First-principles data

At the DFT (r2SCAN) level, Ba2RhVO6 (space group Fm-3m) (on the lattice of Ba2RhTaO6) shows a ⟨dNN⟩ of 2.142 Å and a V-site bond length averaged over the 6 nearest neighbours of 1.938 Å.
At the DFT (r2SCAN) level, Sn3PbTeSe3 (space group Amm2) (remark: doubtful: the cells may differ in a second way, such as a distortion that only some of them made, so their differences needn't come from the stated change) shows a ⟨dNN⟩ of 2.931 Å.
At the DFT (PBEsol) level, SnTiGe2Te2 (space group P4mm) (+2.4% uniaxial strain along [001], other dimensions held) shows a ⟨dNN⟩ of 2.877 Å, a shortest center-to-vertex distance in the Sn coordination polyhedron of 3.049 Å and a maximum distance from Sn to its first-shell neighbors of 3.131 Å.
At the DFT (r2SCAN) level, NiCuHf (space group I4mm) (on the lattice of HfPdNi) shows a ⟨dNN⟩ of 2.695 Å and a Cu-site bond length averaged over the 10 nearest neighbours of 2.758 Å.
According to DFT (r2SCAN), B3N2As (space group C222) (on the lattice of B3N2P) has a ⟨dNN⟩ of 1.667 Å and an As-site bond length averaged over the 4 nearest neighbours of 1.896 Å.
According to DFT (r2SCAN), TiRu4Pt (space group F-43m) (on the lattice of TiCo4Pt) has a ⟨dNN⟩ of 2.483 Å and a Ru-site bond length averaged over the 6 nearest neighbours of 2.356 Å.
According to DFT (r2SCAN), YCuTe2 (space group R3m) (on the lattice of CuInTe2) has a ⟨dNN⟩ of 2.720 Å and an Y-site bond length averaged over the 4 nearest neighbours of 2.909 Å.
According to DFT (r2SCAN), wurtzite InN (space group P63mc) (+4.5% shear strain between [1-100] and [0001]) has a ⟨dNN⟩ of 2.160 Å, a shortest center-to-vertex distance in the In coordination polyhedron of 2.160 Å and a maximum distance from In to its first-shell neighbors of 2.174 Å.
According to DFT (r2SCAN), BaSeI (space group Immm) (on the lattice of BaTeI) has a ⟨dNN⟩ of 3.143 Å and an average distance from the Se site to its first coordination shell of 2.398 Å.
According to DFT (r2SCAN), CuPt-ordered In0.5Al0.5P (-3% biaxial strain in the (0001) plane, other dimensions held) has a ⟨dNN⟩ of 2.369 Å, a shortest center-to-vertex distance in the P coordination polyhedron of 2.324 Å and a maximum distance from P to its first-shell neighbors of 2.518 Å.
At the DFT (r2SCAN) level, IrC (space group P63/mmc) (on the lattice of IrB) shows a ⟨dNN⟩ of 2.118 Å and a C-site bond length averaged over the 2 nearest neighbours of 1.996 Å.
According to DFT (r2SCAN), A15 V3Ge (space group Pm-3n) (+1.2% shear strain between [001] and [110]) has a ⟨dNN⟩ of 2.438 Å, a shortest center-to-vertex distance in the V coordination polyhedron of 2.368 Å and a maximum distance from V to its first-shell neighbors of 2.935 Å.
At the DFT (r2SCAN) level, AlTi2C (space group R-3m) (-1.5% biaxial strain in the (11-20) plane, other dimensions held) shows a ⟨dNN⟩ of 2.270 Å, a shortest center-to-vertex distance in the C coordination polyhedron of 2.080 Å and a maximum distance from C to its first-shell neighbors of 2.097 Å.
According to HSE06+D3, SnHfS4 (space group P3m1) (+4.5% uniaxial strain along [1-100], other dimensions held) has a ⟨dNN⟩ of 2.548 Å, a shortest center-to-vertex distance in the S coordination polyhedron of 2.542 Å and a maximum distance from S to its first-shell neighbors of 2.620 Å.
According to DFT (r2SCAN), Al2Se2Te (space group I41md) (-4.5% uniaxial strain along [100], other dimensions held) has a ⟨dNN⟩ of 2.437 Å, a shortest center-to-vertex distance in the Te coordination polyhedron of 2.546 Å and a maximum distance from Te to its first-shell neighbors of 2.568 Å.
At the DFT (r2SCAN) level, Zn2Cd2S3Te (space group R3m) (-3% biaxial strain in the (0001) plane, other dimensions held) shows a ⟨dNN⟩ of 2.406 Å, a shortest center-to-vertex distance in the S coordination polyhedron of 2.295 Å and a maximum distance from S to its first-shell neighbors of 2.486 Å.
According to r²SCAN+D3(BJ), AlGaSeS (space group P3m1) (-3% biaxial strain in the (0001) plane, other dimensions held) has a ⟨dNN⟩ of 2.351 Å, a shortest center-to-vertex distance in the Se coordination polyhedron of 2.407 Å and a maximum distance from Se to its first-shell neighbors of 2.407 Å.
At the DFT (r2SCAN) level, Rh2NiCu4 (space group I4/mmm) (on the lattice of Rh2NiZn4) shows a ⟨dNN⟩ of 2.525 Å and a Cu-site bond length averaged over the 6 nearest neighbours of 2.525 Å.
According to DFT (r2SCAN), Ta3N5 (space group Cmcm) (+2.25% biaxial strain in the (010) plane, other dimensions held) has a ⟨dNN⟩ of 2.019 Å, a shortest center-to-vertex distance in the N coordination polyhedron of 1.958 Å and a maximum distance from N to its first-shell neighbors of 2.282 Å.
At the hybrid DFT (HSE06) level, BaCaS2 (space group R-3m) (+1.6% biaxial strain in the (0001) plane, other dimensions held) shows a ⟨dNN⟩ of 3.013 Å, a shortest center-to-vertex distance in the Ca coordination polyhedron of 2.961 Å and a maximum distance from Ca to its first-shell neighbors of 2.961 Å.
At the DFT (r2SCAN) level, RuAgZnSn (space group F-43m) (on the lattice of RuRhZnSn) shows a ⟨dNN⟩ of 2.683 Å and an Ag-site bond length averaged over the 8 nearest neighbours of 2.683 Å.
At the DFT (r2SCAN) level, purple gold (Al2Au) (+2.4% biaxial strain in the (001) plane, other dimensions held) shows a ⟨dNN⟩ of 2.644 Å, a shortest center-to-vertex distance in the Al coordination polyhedron of 2.644 Å and a maximum distance from Al to its first-shell neighbors of 2.644 Å.
At the DFT (PBEsol) level, BaAs (space group C2/m) (on the lattice of BaP) shows a ⟨dNN⟩ of 2.769 Å and an average distance from the As site to its first coordination shell of 2.446 Å.
At the DFT (r2SCAN) level, Zn4MoZr (space group F-43m) (+1% biaxial strain in the (111) plane, other dimensions held) shows a ⟨dNN⟩ of 2.655 Å, a shortest center-to-vertex distance in the Zn coordination polyhedron of 2.505 Å and a maximum distance from Zn to its first-shell neighbors of 2.554 Å.
At the DFT (r2SCAN) level, Ti2MgO5 (space group Cmcm) (on the lattice of MgCr2O5) shows a ⟨dNN⟩ of 1.885 Å and an average distance from the Ti site to its first coordination shell of 1.787 Å.
According to DFT (r2SCAN), Rh3Al (space group P63/mmc) (on the lattice of Rh3In) has a ⟨dNN⟩ of 2.765 Å and an Al-site bond length averaged over the 12 nearest neighbours of 2.774 Å.
At the DFT (r2SCAN) level, LiSb3O4Br2 (space group Amm2) (on the lattice of LiSb3O4Cl2) shows a ⟨dNN⟩ of 2.320 Å and an average distance from the Br site to its first coordination shell of 3.493 Å.
According to DFT (r2SCAN), Sr2Mn3As2O2 (space group I-4m2) (on the lattice of Ba2Mn3As2O2) has a ⟨dNN⟩ of 2.457 Å and a Sr-site bond length averaged over the 4 nearest neighbours of 2.691 Å.
According to hybrid DFT (HSE06), ZnAgCuGeS4 (space group I-4) (+3.38% shear strain between [110] and [001]) has a ⟨dNN⟩ of 2.301 Å, a shortest center-to-vertex distance in the Ag coordination polyhedron of 2.512 Å and a maximum distance from Ag to its first-shell neighbors of 2.524 Å.
According to DFT (r2SCAN), AlMgSr2 (space group R3m) (on the lattice of Sr2MgZn) has a ⟨dNN⟩ of 3.101 Å and an Al-site bond length averaged over the 3 nearest neighbours of 2.729 Å.
According to DFT (r2SCAN), NiHfTi (space group Fmmm) (on the lattice of TiTaNi) has a ⟨dNN⟩ of 2.538 Å and a Hf-site bond length averaged over the 15 nearest neighbours of 2.954 Å.
According to hybrid DFT (HSE06), AlWO4 (space group C2/m) (+3% shear strain between [100] and [010]) has a ⟨dNN⟩ of 1.892 Å, a shortest center-to-vertex distance in the Al coordination polyhedron of 1.884 Å and a maximum distance from Al to its first-shell neighbors of 1.931 Å.